Computed values

[PBEsol ΔSCF on r²SCAN+rVV10 geometries] bare Cu(100), surface Cu atom (bonded to 8 Cu, and to C of the adsorbate; 0.1 Å above the adsorbate-free surface's top heavy atom; one of 2 alike) beside the adsorbed product of the step AlMe3 → AlMe2* + Me*, coverage 0.99 per nm² (remark: its lab check passed, but had no case like this; the product may have lower forms): BE(Cu 2p3/2) relative to the Fermi edge with single-line experimental calibration = 932.57 eV, ΔBE(Cu 2p3/2) vs. the substrate peak = -0.24 eV